Simulation summary

With r2SCAN, we obtain for Y3Ga2Si3 (space group Cmcm) a volume-normalised absorption cross-section of a small spherical particle in water over 400–700 nm of 15 μm²/μm³ and a volume-normalised absorption cross-section of a small spherical particle in water over 700–1350 nm of 5.4 μm²/μm³.
Calculations on In$_2$TaF$_8$ (space group P$\bar{1}$) with r2SCAN+rVV10 yield a volume-normalised absorption cross-section of a small spherical particle in water over 400–700 nm of 1.6 μm²/μm³ and a volume-normalised absorption cross-section of a small spherical particle in water over 700–1350 nm of 7.4 μm²/μm³.
Calculations on InSnSe (space group P$\bar{3}$m1) with r2SCAN+rVV10 yield a volume-normalised absorption cross-section of a small spherical particle in water over 400–700 nm of 7.0 μm²/μm³ and a volume-normalised absorption cross-section of a small spherical particle in water over 700–1350 nm of 1.2 μm²/μm³.
With r2SCAN, we obtain for LaPtSi (space group P2$_1$3) a volume-normalised absorption cross-section of a small spherical particle in water over 400–700 nm of 16 μm²/μm³ and a volume-normalised absorption cross-section of a small spherical particle in water over 700–1350 nm of 4.4 μm²/μm³.
Calculations on Dy$_2$Au$_2$Sn (space group P4$_2$/mnm) with r2SCAN yield a volume-normalised absorption cross-section of a small spherical particle in water over 400–700 nm of 16 μm²/μm³ and a volume-normalised absorption cross-section of a small spherical particle in water over 700–1350 nm of 4.1 μm²/μm³.
With r2SCAN, we obtain for Pd$_6$AgSb (space group P4/mmm) a volume-normalised absorption cross-section of a small spherical particle in water over 400–700 nm of 17 μm²/μm³ and a volume-normalised absorption cross-section of a small spherical particle in water over 700–1350 nm of 4.3 μm²/μm³.
Calculations on Eu2CdTl (space group Fm-3m) with r2SCAN yield a volume-normalised absorption cross-section of a small spherical particle in water over 400–700 nm of 20 μm²/μm³ and a volume-normalised absorption cross-section of a small spherical particle in water over 700–1350 nm of 7.0 μm²/μm³.
With r2SCAN, we obtain for Pd$_8$Bi$_2$S (space group Immm) a volume-normalised absorption cross-section of a small spherical particle in water over 400–700 nm of 18 μm²/μm³ and a volume-normalised absorption cross-section of a small spherical particle in water over 700–1350 nm of 4.4 μm²/μm³.